First-principles data

PBEsol gives the (010) monoclinic La2ScInO6 surface (space group P2_1/c) (5.9 Å film) a mean distance to the closest neighbouring atom of 2.098 angstrom, a separation of the film's two opposite outermost atomic planes of 4.758 angstrom and a closest atom–atom distance of 1.988 angstrom.

r2SCAN predicts that the (001) rock-salt ZrN surface (space group Fm-3m) (11.4 Å film) has a mean distance to the closest neighbouring atom of 2.249 angstrom, a separation of the film's two opposite outermost atomic planes of 9.293 angstrom and a closest atom–atom distance of 2.180 angstrom.